Within r2SCAN+rVV10, galena (PbS) (Fm-3m) (started as R3m) is found to have a ΔEf of -0.74 eV/atom. When it is measured, the formation enthalpy is -100.4 kJ/mol (298 K).
rock salt CaSe was studied in PET-MAD-S 1.6 (machine-learned potential), where its ΔEf equals -2.33 eV/atom. As measured, it has a formation enthalpy of -383.1 kJ/mol, or -1.985 eV/atom (powder, 298.15 K, recalculated from old calorimetry, sample of doubtful quality, solution calorimetry).
Within LDA, HfSi₇C₈ (P3m1) is found to have a ΔEf of -0.18 eV/atom.
Within PET-MAD-S 1.6 (machine-learned potential), Ge₂SiN₄ (P2₁/m) is found to have a ΔEf of -0.56 eV/atom.